Q: What does DFT-r2SCAN give for the (100) surface of WMoSi4 (space group C2/m) (12.2 Å film)?
A: The E_vac − EF is 4.56 eV.

Q: What does AM05 give for the (010) surface of TaW (space group Cmmm) (13.8 Å film)?
A: The E_vac − EF is 4.72 eV.

Task: estimate the PBE+D4 result for anti-Ruddlesden-Popper Sr4Sb2O(100) surface (space group I4/mmm) (7.4-Å-thick slab).
Answer: E_vac − EF 3.01 eV

Task: estimate the DFT-PBE result for rhombohedral PTaC2(11-20) surface (space group R3m) (12.1-Å-thick slab).
Answer: E_vac − EF 3.64 eV